Calculated properties

- Co3AgCu4 in Cm, +3.38% shear strain between [100] and [010]: PBEsol density of states within about 0.2 eV of the Fermi energy 0.872 states/eV per atom, spin polarization near the Fermi level -58.08 %, maximum local spin moment 1.654 μ_B, energy difference ΔE with respect to the unstrained lattice 1.878 meV per atom, shearing stress 1.491 GPa
- Co3CuAl4 in P4/mmm, -1.2% uniaxial strain along [100]: OFR2 density of states within about 0.2 eV of the Fermi energy 0.373 states/eV per atom
- NiNb2Se6 in C2/m: LDA density of states within about 0.2 eV of the Fermi energy 0.260 states/eV per atom
- WNi2 in Cmcm, -1% biaxial strain in the (001) plane: r²SCAN density of states within about 0.2 eV of the Fermi energy 0.707 states/eV per atom, energy difference ΔE with respect to the unstrained lattice 4.511 meV per atom, average of the two in-plane principal stresses (tension taken as positive) -5.836 GPa
- Ru3CoNiAl5 in P4mm: AM05 density of states within about 0.2 eV of the Fermi energy 0.573 states/eV per atom
- Y2CuZn4Ga3 in P-4m2: OFR2 density of states within about 0.2 eV of the Fermi energy 0.330 states/eV per atom
- Mn7Ru in Im-3m: LDA density of states within about 0.2 eV of the Fermi energy 2.068 states/eV per atom, spin polarization near the Fermi level 28.47 %, maximum local spin moment 0.652 μ_B
- Sb3S4 in R-3m: mBEEF density of states within about 0.2 eV of the Fermi energy 0.374 states/eV per atom
- Co5Ni3Pt2 in Amm2: HSEsol (remark: doubtful: the cells may be in different spin or electronic states, so their differences needn't come from the stated change) density of states within about 0.2 eV of the Fermi energy 0.304 states/eV per atom, spin polarization near the Fermi level -28.39 %, maximum local spin moment 2.229 μ_B
- Mo2VSi2 in P4/mbm: WC density of states within about 0.2 eV of the Fermi energy 0.858 states/eV per atom
- ErAuAg4 in F-43m: PBEsol (remark: not the ground state; doubtful) density of states within about 0.2 eV of the Fermi energy 1.917 states/eV per atom, spin polarization near the Fermi level -70.80 %
- NbCr3Al2C2 in P3m1: r²SCAN+rVV10 density of states within about 0.2 eV of the Fermi energy 0.635 states/eV per atom
- CrC2 in P6/mmm: PBEsol+SOC (remark: not the ground state) density of states within about 0.2 eV of the Fermi energy 0.653 states/eV per atom, maximum local spin moment 1.996 μ_B, magnitude of the largest atomic orbital magnetic moment 0.004 μ_B
- SrCaAu2Ga2 in P-3m1, -3% uniaxial strain along [0001], other dimensions held: PBEsol (remark: doubtful: the k-mesh, or the interpolation on it, may be too coarse) density of states within about 0.2 eV of the Fermi energy 0.536 states/eV per atom
- WIr5 in Amm2, +2.4% biaxial strain in the (100) plane, other dimensions held: OFR2 density of states within about 0.2 eV of the Fermi energy 0.849 states/eV per atom
- WGaBr6 in F-43m: PBEsol density of states within about 0.2 eV of the Fermi energy 0.815 states/eV per atom
- PtAgF6 in R-3, +1% uniaxial strain along [1-100]: r²SCAN density of states within about 0.2 eV of the Fermi energy 1.013 states/eV per atom, energy difference ΔE with respect to the unstrained lattice 0.009 meV per atom, uniaxial stress (+ tensile, − compressive) 0.193 GPa
- orthorhombic Ti3Sn: LDA density of states within about 0.2 eV of the Fermi energy 0.991 states/eV per atom
- Ir3Ge in Pm-3m: HSE06 density of states within about 0.2 eV of the Fermi energy 0.884 states/eV per atom, ⟨vF⟩ 2.703 10⁵ m/s, Voigt–Reuss–Hill shear modulus 97.71 GPa, aggregate Young's modulus Y (VRH) 265.5 GPa, elastic modulus C11 368.2 GPa, elastic modulus C12 285.4 GPa
- A15 Nb3Sn in Pm-3n, -2% biaxial strain in the (110) plane: PBEsol (remark: doubtful: the cells may differ in a second way, such as a distortion that only some of them made, so their differences needn't come from the stated change) density of states within about 0.2 eV of the Fermi energy 1.251 states/eV per atom
- UZn2Ge2 in I4/mmm: HSE06 density of states within about 0.2 eV of the Fermi energy 0.274 states/eV per atom, spin polarization near the Fermi level 3.15 %, maximum local spin moment 2.307 μ_B
- Cr6CoNi in P-6m2: PBEsol density of states within about 0.2 eV of the Fermi energy 1.315 states/eV per atom
- Pt5Cu in Cmmm: vdW-DF2 density of states within about 0.2 eV of the Fermi energy 1.012 states/eV per atom
- URhSn5 in P4/mmm: r²SCAN density of states within about 0.2 eV of the Fermi energy 0.822 states/eV per atom, spin polarization near the Fermi level 30.85 %, maximum local spin moment 2.548 μ_B
- TiSnPtTe6 in R3: rev-vdW-DF2 density of states within about 0.2 eV of the Fermi energy 0.702 states/eV per atom
- Ta2Ru7Co in P3m1: HSEsol density of states within about 0.2 eV of the Fermi energy 0.602 states/eV per atom, spin polarization near the Fermi level -4.22 %, maximum local spin moment 2.129 μ_B
- Pt3Ni4Si in P4/mmm, at 9 GPa: PBEsol (remark: doubtful: the average over energy may be far from the value at the Fermi level itself, and can even change the other way) density of states within about 0.2 eV of the Fermi energy 0.968 states/eV per atom
- PoCl2 in P4/mmm, started as Pmmm: HSE06 density of states within about 0.2 eV of the Fermi energy 0.436 states/eV per atom, ⟨vF⟩ 8.444 10⁵ m/s, elastic modulus C11 95.71 GPa, elastic modulus C12 13.35 GPa, elastic modulus C13 29.63 GPa, elastic modulus C33 117.7 GPa
- Y3Pt2Hg3 in P-62m: PBEsol density of states within about 0.2 eV of the Fermi energy 0.614 states/eV per atom
- WMnPd4 in P4/mmm: AM05 (remark: not the ground state) density of states within about 0.2 eV of the Fermi energy 0.551 states/eV per atom, spin polarization near the Fermi level 0.65 %, maximum local spin moment 3.804 μ_B
- Fe4Pt3Ni2 in C2/m: r²SCAN density of states within about 0.2 eV of the Fermi energy 0.593 states/eV per atom, spin polarization near the Fermi level -55.47 %, maximum local spin moment 3.129 μ_B
- SbP5 in Cm, -1.5% biaxial strain in the (001) plane: r²SCAN+D3(BJ) density of states within about 0.2 eV of the Fermi energy 0.076 states/eV per atom, energy difference ΔE with respect to the unstrained lattice 3.788 meV per atom, average of the two in-plane principal stresses (tension taken as positive) -1.933 GPa